Computed values

Within PBEsol ΔSCF on r2SCAN+rVV10 geometries, a surface O atom (bonded to H, and to Si of the adsorbate; 2.1 Å above the adsorbate-free surface's top heavy atom) beside reacted SiH3 (split into Si (on Ir and O), OH (with O from the slab, with no bond to the surface) and 2 × H (on Ir)) on Ir(111) with one fcc-bound O atom per four top-layer Ir atoms (2×2 periodicity) (0.98 nm⁻² coverage) (remark: its lab check passed, but had no case like this; other products may be lower) is found to have a core-level O 1s binding energy (from the Fermi level, calibrated to one measured line) of 532.52 eV.

TiCp2Me2 adsorbed on α-cristobalite SiO2(101) with 4.9 single silanols per nm² (molecular adsorption, coverage 0.61 nm⁻²) was studied in r2SCAN+rVV10, where its net Bader charge on the adsorbate equals 0.02 e and its vacuum level shift on adsorption equals -0.02 eV.

The reaction O-[C3H9Si]* + MoCp2H2 → O-MoH(C5H5)2* + [C3H9Si]H (MoCp2H2 = bis(cyclopentadienyl)dihydridomolybdenum) at a full inhibitor layer of (dimethylamino)trimethylsilane (bound by SiMe3(NMe2) + H* → SiC3H9* + C2H7N; 2.7 per nm²), less one molecule per cell, on amorphous Al₂O₃ surface bearing 7.2 OH groups per nm² (1.11 nm² periodic slab, gas held at 10 Pa) was studied in transition-state theory on rev-vdW-DF2//r2SCAN+rVV10 (remark: not checked against measurements; from a constrained structure, not a true saddle; one patch of a glass that a learned potential made; the slab has a lower form; with estimated vibrations), where its log10 of the rate constant of the reaction from the adsorbed state in s⁻¹ (250 °C) equals -18.9.

tetragonal-phase HfO₂ (P42/nmc) with substitutional nitrogen on 9.38% of the anion sublattice and 4.69% of oxygen sites left empty as compensating vacancies (fully relaxed Hf₃₂O₅₅N₆ supercell) was studied in HSE (remark: the same calculation in r2SCAN+rVV10 missed its lab check; the tetragonal cell is distorted, and is tetragonal only on average; the cell is held, and may deform if free; functionals disagree widely), where its mean static permittivity (at fixed strain) equals 31.7, its lowest principal static permittivity (at fixed strain) equals 22.0, its middle principal static permittivity (at fixed strain) equals 29.0 and its highest principal static permittivity (at fixed strain) equals 43.9.

an isolated pair of neutral V and Rb atoms (lowest electronic state found, relative to the separate atoms) was studied in scalar-relativistic CCSD(T) (remark: not checked against measurements), where its interaction energy (0.35 Å apart) equals 4076.7 eV, its interaction energy (0.4 Å apart) equals 2784.9 eV, its interaction energy (0.45 Å apart) equals 1968.5 eV, its interaction energy (0.5 Å apart) equals 1440.8 eV, its interaction energy (0.6 Å apart) equals 834.1 eV and its interaction energy (0.7 Å apart) equals 508.8 eV.

self-trapped holes (a peroxide at charge +2) in amorphous In-Zn oxide (In:Zn = 1:2) (mean over sites at the top of the valence band) was studied in HSE06 (relaxed in HSE06) (remark: a learned potential made the glass; not checked against measurements, and a related check on crystals missed), where its transition level below conduction band (+2/0) equals 1.40 eV, its transition level below conduction band (+2/+1) equals 1.07 eV, its transition level below conduction band (+1/0) equals 1.72 eV, its transition level above valence band (+2/0) equals 0.71 eV, its transition level above valence band (+2/+1) equals 1.03 eV and its transition level above valence band (+1/0) equals 0.38 eV.

Within GGA-PBEsol, rock salt-type AlN:B (8.33% of cations) (zero stress, one Al₄₄B₄N₄₈ special quasirandom structure (SQS)) (remark: the same calculation in r2SCAN+rVV10 missed its lab check) is found to have an energy relative to the wurtzite phase of 291.4 meV per formula unit.

Zn(Me-amd) adsorbed on Rh(111) (Me-amd: N,N'-dimethylacetamidinate) was studied in r2SCAN+rVV10//rev-vdW-DF2 (remark: the same calculation in rev-vdW-DF2 missed its lab check; the slab's lower magnetic state isn't used), where its formation energy (against Zn(s), CH4(g), NH3(g) and H2(g)) equals 3.01 eV.

Within CCSD(T)//PBE0-D3(BJ), the gas-phase reaction TaF3(OH)2 → TaF3(OH) + OH (remark: not checked against measurements) is found to have a bond dissociation enthalpy at 298 K of 485.3 kJ/mol.

Within HSE, C on La's site in hexagonal La2O3 (space group P-3m1) (charge +3, spin 1, about C1 symmetry, nucleus: La with 7 O at 2.29 to 2.71 Å, 6.38 Å from the atom with the most spin) (remark: a lower, rearranged state exists; not fully relaxed) is found to have a net spin on the atom (in its Voronoi cell) of 0.016 electrons, a net s spin on the atom (in its PAW sphere) of 0.002 electrons, a net p spin on the atom (in its PAW sphere) of 0.013 electrons, a net d spin on the atom (in its PAW sphere) of -0.002 electrons and a net f spin on the atom (in its PAW sphere) of 0.004 electrons.

Within HISS, the Va_Zr defect in monoclinic HfZrO₄ (space group Pc) (net magnetization 0 μB (q = -2), 1 μB (q = -3), metastable geometry for q = -3) (remark: a lower electronic state was found; one charge is never the lowest (negative U); one vibration describes it poorly; the host also self-traps holes; such barriers missed their lab check, and real ones can be far lower) is found to have a classical capture barrier from the configuration-coordinate curves (hole capture at charge -3) of 0.52 eV.

Within scalar-relativistic r2SCAN, an isolated Na⁰–Tl⁰ atom pair (lowest unrestricted SCF solution located) (remark: spin-contaminated, so the true ground state's may differ) is found to have a net number of unpaired spins (1 Å apart) of 2.

Within r2SCAN+rVV10, AlCl₃ on clean monoclinic ZrO₂(001) (molecular adsorption, coverage 0.93 nm⁻²) (remark: the surface is metastable, as it has a lower form; at best metastable, as a reacted form is lower in r2SCAN+rVV10) is found to have a shortest bond from adsorbate Cl to surface Zr of 2.59 Å, a shortest bond from adsorbate Al to surface O of 1.82 Å and a largest change in Al-Cl bond length on adsorption of 0.318 Å.

wurtzite Zn0.67Mg0.33O with Sn on 4.17% of the cation sites and compensating vacancies on 4.17% of the cation sites (stress-free, one quasi-random Zn28Mg16Sn2O48 cell, single domain) was studied in r²SCAN (remark: the same calculation in r2SCAN+rVV10 missed its lab check), where its piezoelectric constant d31 equals -18.3 pm/V and its piezoelectric constant d15 equals -8.3 pm/V.

Within rev-vdW-DF2, octafluorocyclobutane adsorbed on bare NiSi(010), in the setting Pnma, whose b is the shortest axis (molecular adsorption, coverage 0.89 nm⁻²) (remark: not checked against measurements; the thin slab distorts; the surface is metastable, as it has a lower form; at best metastable, as a reacted form is lower in r2SCAN+rVV10) is found to have an adsorption energy (negative if bound) of -0.27 eV.

Within rev-vdW-DF2, the band of the symmetric Si-H stretch of SiH3 bonded to Si (one mode per cell) at the reacting site after the step SiH4(g) → SiH3* + H* (at the two atoms of one dimer (bare Si and bare Si)) on clean Si0.75Ge0.25(001)-2×1 (2.4 nm² cell) (remark: the product may have lower forms) is found to have a harmonic wavenumber of 2114 cm-1.

Within HSE06+rVV10 on r2SCAN+rVV10 geometries, single Ti atom on suspended pristine single-layer 1H-MoS₂, 4% biaxial tension applied (remark: not checked against measurements; may not be converged; assumes that the spin changes freely) is found to have a barrier to pass through the sheet from where it lands of 0.76 eV.

solute N at the Σ9 (111)/(-1-15) asymmetric grain boundary ([1-10] tilt axis) in fcc copper (solute concentration at the boundary of 1 atom/1.00 nm²) was studied in r²SCAN (remark: this method missed its lab check), where its segregation energy from an interstitial site in bulk Cu (negative if bound) (most stable site) equals -0.51 eV.

the gas-phase dissociation TeH(OSiMe3) → Te(OSiMe3) + H was studied in CCSD(T)//ωB97X-D3(BJ) (remark: not checked against measurements), where its bond dissociation energy at 0 K equals 2.60 eV.

Within r²SCAN, a Ga atom (neighbours O at 1.81, 1.82 and 1.92 Å; H at 1.65 Å; nearest metal In at 3.14 Å; 1.65 Å from the defect) at an O vacancy holding one H (charge +1; as H on metal; the missing O was bonded to 2 In and 1 Ga; nearest metals Ga at 1.7 Å, In at 2.0 Å, In at 2.4 Å, Ga at 3.3 Å and Zn at 3.8 Å) in low-density amorphous InGaZnO₄ (4.75 g/cm³) (remark: such values missed their lab check; a learned potential made the glass) is found to have a quadrupole coupling C_Q of ⁷¹Ga of 22.1 MHz and a field-gradient asymmetry η of 0.47.

Within LAK on r2SCAN geometries, an In atom (bonded to 5 O; 3.89 Å from the defect) at an O vacancy (charge 0; the missing O was bonded to 3 In; nearest metals In at 1.5 Å, In at 1.9 Å, In at 2.9 Å, In at 3.5 Å and In at 3.7 Å) in amorphous oxide with a metal composition of In:Ga:Zn = 4:1:1 (remark: such values missed their lab check, which had only other elements; a learned potential made the glass; the structure isn't a minimum in HSE06) is found to have a quadrupole coupling C_Q of ¹¹⁵In of -252 MHz.

The P_Si–Oᵢ complex in beta-Si₃N₄ (charge 0, spin 1/2, about Cs symmetry, nucleus: N with 3 Si at 1.74 to 1.75 Å, 2.8 Å from the atom with the most spin, mean of 2 alike) was studied in DD-PBE0 on HSE06 geometries, where its isotropic ¹⁴N hyperfine coupling a equals 5.82 MHz, its axial ¹⁴N hyperfine coupling b (A∥ = a + 2b) equals 3.67 MHz, its quadrupole coupling eQVzz/h of ¹⁴N equals -1.89 MHz and its net spin on the atom (in its Voronoi cell) equals 0.062 electrons.

Within r²SCAN, rock salt-type Ga₀.₇₅Sc₀.₂₅N:Y (16.7% of cations) (zero stress, one Ga₂₈Sc₁₂Y₈N₄₈ special quasirandom structure (SQS)) (remark: the same calculation in r2SCAN+rVV10 missed its lab check) is found to have an energy relative to the wurtzite phase of 330.2 meV per formula unit.

pyridine adsorbed on fluorinated anatase TiO2(101), with 5.2 terminal F and 5.2 bridging F per nm² (molecular adsorption, coverage 0.86 nm⁻²) was studied in HSE06-D3//r2SCAN+rVV10 (remark: not checked against measurements), where its adsorption energy (negative if bound) equals -0.72 eV.

Si substituting for Al at the Σ5 (210)[001] symmetric tilt grain boundary in CsCl-type RuAl (one solute atom per 1.19 nm²) was studied in GGA-PBEsol (remark: not checked against measurements), where its Rice-Wang change in the work of separation per solute atom (negative if embrittling) (solute left where the cleavage finds it) equals 0.61 eV.

The reaction Si-C + HF → Si-F + H-C of one molecule with one Si-C bond in amorphous hydrogenated silicon carbonitride (a-SiCN:H) containing 39 at.% hydrogen (Si₃₆N₂₂C₂₈H₅₄ model) (site: one bond selected for low TS energy, length: 1.87 Å, attacked Si neighbours: 4 C, leaving C neighbours: 1 H + 3 Si, angles to the bond at C: 85°, 104°, 123°) was studied in r2SCAN+rVV10 (remark: this method missed its lab check on reaction energies; the glass is a bond-switching model), where its free energy of reaction (each gas at 1 bar, 25 °C) equals -1.07 eV, its free energy of reaction (each gas at 1 bar, 400 °C) equals -0.48 eV and its free energy of reaction (each gas at 1 bar, 900 °C) equals 0.30 eV.

The etch step (*Ge)GeF3 + HCl(g) → *GeH + GeClF3(g) (HCl breaking the last Ge-Ge back bond; once the site has reacted with 2 HF) on Ge(100)-2×1 with the dangling bond of every dimer atom saturated by one H (1.28 nm² surface cell) was studied in transition-state theory on r2SCAN+rVV10 (remark: this method missed its lab check on barriers; other bonds change too), where its log10 of the rate of crossing the barrier in s⁻¹ (from the gas at 1 Torr, per free site, 25 °C) equals -19.8, its log10 of the rate of crossing the barrier in s⁻¹ (from the gas at 1 Torr, per free site, 250 °C) equals -10.2, its log10 of the rate of crossing the barrier in s⁻¹ (from the gas at 1 Torr, per free site, 600 °C) equals -4.9, its log10 of the rate constant of crossing the barrier in s⁻¹ (from the adsorbed state, 25 °C) equals -14.9, its log10 of the rate constant of crossing the barrier in s⁻¹ (from the adsorbed state, 250 °C) equals -3.5 and its log10 of the rate constant of crossing the barrier in s⁻¹ (from the adsorbed state, 600 °C) equals 2.6.

MoF6 adsorbed on a full inhibitor layer of acetylacetone (enol) (bound by Hacac → C5H7O2* + ½ H2; 2.7 per nm²) on clean tungsten (110) surface (1.48 nm² periodic slab, gas held at 10 Pa) was studied in transition-state theory on r2SCAN+rVV10 (remark: not checked against measurements; each molecule is taken to wait as the bound ion; it binds more strongly between the inhibitors; the adsorbed precursor is ionized, so this holds only at about one per cell; with estimated vibrations), where its log10 of the equilibrium fractional coverage by the intact molecule, ignoring reactions (400 °C) equals -1.6.

the aqueous [Zr(C₂H₅NO₂)(OH)₂(H₂O)₄]²⁺ ion (distorted dodecahedral, singlet, ligand bound by 2 carboxyl O, protonated at amine N; ligand, in any protonation state: glycinate) was studied in ωB97M-V/SMD//B3LYP-D4 with no outer waters, where its intrinsic atomic orbital charge on Zr equals 1.75 e, its intrinsic atomic orbital charge on the glycinate ligand equals 0.39 e, its mean intrinsic atomic orbital charge per water ligand equals 0.19 e, its mean intrinsic atomic orbital charge per hydroxide ligand equals -0.45 e and its intrinsic atomic orbital charge on the most positive H equals 0.440 e.

Within r2SCAN+rVV10, the reaction [C6H6N]* + MoCl5 → Cl* + [C6H6N]MoCl4 at a full inhibitor layer of aniline (bound by aniline → C6H6N* + H*; 4.5 per nm²) on bare C54-TiSi2(001) (1.57 nm² cell) (remark: not checked against measurements; the slab has a lower form) is found to have a reaction energy (from the separated reactants to the adsorbed products) of 0.70 eV and a reaction energy (from the separated reactants to the separated products) of -0.57 eV.

Within optB88-vdW//rev-vdW-DF2, an adlayer of acac on Si-terminated NiSi2(111) (1.15 nm² cell, acac: acetylacetonate) (remark: not checked against measurements) is found to have a mean formation energy per adsorbate (0.9 per nm², against CH4(g), H2O(g) and H2(g)) of 3.78 eV, a mean formation energy per adsorbate (1.7 per nm², against CH4(g), H2O(g) and H2(g)) of 3.79 eV, a mean formation energy per adsorbate (2.6 per nm², against CH4(g), H2O(g) and H2(g)) of 3.93 eV, a mean formation energy per adsorbate (3.5 per nm², against CH4(g), H2O(g) and H2(g)) of 4.06 eV, a mean formation energy per adsorbate (4.3 per nm², against CH4(g), H2O(g) and H2(g)) of 4.12 eV and a mean formation energy per adsorbate (5.2 per nm², against CH4(g), H2O(g) and H2(g)) of 4.30 eV.

the surface reaction MoOCl₄(ads) + SiH₃(ads) → MoOCl₃(ads) + SiH₃Cl(ads) on Si-terminated Mo₅Si₃(110) was studied in harmonic transition-state theory on rev-vdW-DF2 (remark: this method missed its lab check on barriers; further bonds break past the saddle), where its log10 of the forward rate constant in s⁻¹ (200 °C, per site at unit coverages) equals -4.2, its log10 of the forward rate constant in s⁻¹ (300 °C, per site at unit coverages) equals -1.1 and its log10 of the forward rate constant in s⁻¹ (400 °C, per site at unit coverages) equals 1.1.